Calculated properties

At the rev-vdW-DF2//r2SCAN+rVV10 level, (cyclopentadienyl)tris(dimethylamido)hafnium adsorbed on a full inhibitor layer of thiophene (bound by thiophene → C4H4S*; 2.5 per nm²) on clean Ru(0001) surface (1.57 nm² cell) (remark: not checked against measurements) shows an E_ads of the molecule (negative = bound) of -0.84 eV.

According to transition-state theory on ωB97M-V//r2SCAN+rVV10, the reaction O-H* + HfCl4 → O-HfCl3* + HCl at a full inhibitor layer of trimethoxy(propyl)silane (bound by Si(nPr)(OMe)3 + H* → SiC5H13O2* + CH4O; 2.5 per nm²) on amorphous HfO2 with 6.7 OH per nm² (1.19 nm² cell, gas at 10 Pa) (remark: not checked against measurements; from a constrained structure, not a true saddle; one patch of a glass that a learned potential made; the true top may be higher; with estimated vibrations) has a common logarithm of the forward reaction rate coefficient (per second, from the adsorbed state) at 250 °C of -2.6.

According to r2SCAN + Landauer transport, Cl at the asymmetric 52.2° grain boundary (3 -4 0)/(2 -11 10) (Σ75) in CsCl-type RuAl (lowest arrangement found, 3.0 solute atoms per nm²) (remark: this method missed its lab check on pure metals' clean boundaries; the solute changed the boundary's structure; a lower structure may exist) has a solute-induced increase in specific grain boundary resistance of 0.64 fΩ m², an AR of 1.98 fΩ m², a mean probability of electron backscattering into the (3 -4 0) grain for incidence from that grain of 72.9 %, a mean probability of electron backscattering into the (2 -11 10) grain for incidence from that grain of 73.0 % and a Landauer–Büttiker conductance per unit area of 0.3678 ×10¹⁵ S/m².

According to LAK + Landauer transport, Ni_Al at the Σ7 (321)[-111] STGB in CsCl-type NiAl (1.09 solute atoms per nm²) (remark: the same calculation in r2SCAN missed its lab check on pure metals' clean boundaries; may not be converged; the boundary changed form in its last relaxation) has a solute-induced increase in specific grain boundary resistance of 0.041 fΩ m², an AR of 0.832 fΩ m², an electron reflection coefficient R (mean) of 46.5 % and a Landauer–Büttiker conductance per unit area of 0.5583 ×10¹⁵ S/m².

At the BEEF-vdW on rescaled rev-vdW-DF2 geometries level, substitutional Al at a site 3.0 Å below the Mo(100) surface (remark: the same calculation in rev-vdW-DF2 missed its lab check on pure metals) shows a substitution energy E_sub (Al on the Mo site, elemental solid reference states) of -0.69 eV and an E_seg (vs. equivalent site 4.6 Å deep, negative when this site is preferred) of -0.54 eV.

At the r2SCAN-D4/SMD//B3LYP-D4 level, Si–Ge bond oxidation by aqueous H2O2/HF in the Si(GeH3)(OH)2-GeH3 cluster model of SiGe (3 further explicit waters, etchant at 1 mol/L, its parts already together, an alternative to the lowest path found, multistep oxidation) (remark: this method missed its lab check; ωB97M-V's barriers for Ge and SiGe are far above those from measured etch rates) shows a Gibbs free energy barrier at 25 °C (largest rise from the reactants or any preceding minimum) of 62.5 kJ/mol.

According to rev-vdW-DF2//r2SCAN+rVV10, initially clean anatase TiO2(101) after substitution of 0.9 O atoms per nm², each by 2 Cl (1.16 nm² cell) has a surface-modification-induced change in vacuum level relative to the electrostatic potential at the slab center of 0.41 eV.

According to DD-PBE0 on HSE06 geometries, the H_{i}–H_{i} center in sinoite (Si2N2O) (charge +1, spin 1/2, about C1 symmetry, nucleus: Si with 1 O at 1.61 Å and 3 N at 1.70 to 1.82 Å, 3.35 Å from the atom with the most spin) (remark: this charge is never the stable one; the isotropic part lacks core polarization) has a ²⁹Si isotropic hf coupling (A_xx + A_yy + A_zz)/3 of 2.17 MHz and a ²⁹Si anisotropic hyperfine parameter b (with A∥ = a + 2b) of -0.36 MHz.

According to r2SCAN+rVV10, the band of the symmetric C-H stretch of CH3 bonded to C (3 modes per cell) at the reacting site after the step N-H* + Hf(NEtMe)4 → N-Hf(NEtMe)3* + HNEtMe on NH2/H-terminated AlN(10-10) (one NH2 on each surface Al, one H on each surface N) (0.9 nm² cell) (remark: the product may have lower forms) has a mean internuclear distance r of the bonds taking part in the stretch of 1.094 Å.

At the CCSD(T)//ωB97X-D3(BJ) level, the reaction SiF(NH2)3(g) → SiF(NH2)2(g) + NH2(g) (remark: not checked against measurements) shows a dissociation energy at 0 K of 4.92 eV.

At the DFT-LDA level, Sn-substituted HfO2 (monoclinic, P21/c) with a Sn cation fraction of 37.5% (stress-free, one quasi-random Hf20Sn12O64 cell) (remark: not checked against measurements; the monoclinic phase is strongly distorted) shows an average high-frequency dielectric constant ε_∞ of 4.89.

According to r2SCAN meta-GGA, S_{O} in GaInZnO4 (R3m, no. 160) (on the 3a site with 1 Ga + 3 Zn neighbours at a mean 1.98 Å) has a Bader charge of the S atom in charge state +6 of 2.60 e and a Bader charge of the S atom in charge state 0 of -1.00 e.